Compound & Space group & System & Functional & Calculated Eg [eV] & experiment \\
\hline
KNaTiF₆ & P312, #149 & (10-10) biaxial strain, ε = +3% & GW (G₀W₀@r2SCAN) & 9.9 & - \\
ScO2 & P-1 & +1% uniaxial strain along [001] & optB88-vdW & 0.0 & - \\
Cd₃PClI₂ & Pm, #6 & - & DSH & 2.9 & - \\
TiTaMnNi & F-43m, #216 & (001) biaxial strain, ε = +0.5% & hybrid DFT (HSE06) & 0.0 & - \\
ordered Mg₀.₄Cd₀.₆Se & R-3m, #166 & cell parameters taken from Mg₂Cd₃S₅ & DFT-PBEsol & 0.0 & - \\
CoPt₂Ni & P2/m, #10 & (001) biaxial strain, ε = -1.2% & PBEsol+DMFT & 0.0 & - \\
wurtzite AlN & P63mc & - & DD-RSH-CAM & 6.4 & band gap 6.02 eV (wurtzite, 298 K) \\
Nb₁₁Ru & Immm, #71 & - & hybrid DFT (HSE06) & 0.0 & - \\
Ga8PAs7 & R3m & - & DFT-PBEsol & 0.5 & - \\
SrPdGa & P-6m2, #187 & - & BLYP & 0.0 & - \\
Mg2LaCdP3 & P63/mmc & - & hybrid DFT (HSE06) & 0.9 & - \\
Sn₄ZnPbS₂Te₄ & Cm, #8 & - & DFT (r2SCAN) & 0.8 & - \\